## an isolated pair of neutral Sb and Cs atoms, lowest electronic state found, positive if the Cs end is positive
scalar-relativistic r2SCAN results
electric dipole moment at an internuclear distance of 1.4 Å: 4.81 D
electric dipole moment at an internuclear distance of 1.5 Å: 5.01 D
electric dipole moment at an internuclear distance of 1.6 Å: 5.19 D
electric dipole moment at an internuclear distance of 1.8 Å: 5.54 D
electric dipole moment at an internuclear distance of 2 Å: 5.95 D
electric dipole moment at an internuclear distance of 2.2 Å: 6.41 D

## gaseous HfCl3(OCH2CF3), name: trichloro(2,2,2-trifluoroethoxo)hafnium
ωB97M-V without VV10//ωB97X-D3(BJ) results
permanent dipole moment: 2.50 D

## gaseous MoBr(CO)4, name: bromotetracarbonylmolybdenum
ωB97M-V without VV10//ωB97X-D3(BJ) results
permanent dipole moment: 2.06 D

## gaseous IrO2H, name: hydridodioxoiridium
ωB97M-V without VV10//ωB97X-D3(BJ) results
permanent dipole moment: 0.66 D

## an isolated pair of neutral Pb and Bi atoms, lowest electronic state found, positive if the Bi end is positive
scalar-relativistic r2SCAN results
electric dipole moment at an internuclear distance of 1.6 Å: 0.01 D
electric dipole moment at an internuclear distance of 1.8 Å: -0.20 D
electric dipole moment at an internuclear distance of 2 Å: -0.43 D
electric dipole moment at an internuclear distance of 2.2 Å: -0.71 D
electric dipole moment at an internuclear distance of 2.4 Å: -1.03 D
electric dipole moment at an internuclear distance of 2.6 Å: -1.10 D

## tellurium–tungsten neutral-atom pair in isolation, lowest electronic state located, positive if the negative end points away from W
scalar-relativistic r2SCAN results
electric dipole moment at an internuclear distance of 0.9 Å: -2.20 D
electric dipole moment at an internuclear distance of 1 Å: -1.68 D
electric dipole moment at an internuclear distance of 1.1 Å: -1.15 D
electric dipole moment at an internuclear distance of 1.2 Å: -0.82 D
electric dipole moment at an internuclear distance of 1.3 Å: -0.76 D
electric dipole moment at an internuclear distance of 1.4 Å: -1.03 D

## gaseous CoCl2(tmeda), name: dichloro(tetramethylethylenediamine)cobalt
ωB97M-V without VV10//ωB97X-D3(BJ) results
permanent dipole moment: 8.50 D

## an isolated pair of neutral Sc and Kr atoms, lowest electronic state found, positive if the Kr end is positive
scalar-relativistic r2SCAN results
electric dipole moment at an internuclear distance of 3.25 Å: 1.65 D
electric dipole moment at an internuclear distance of 3.5 Å: 1.19 D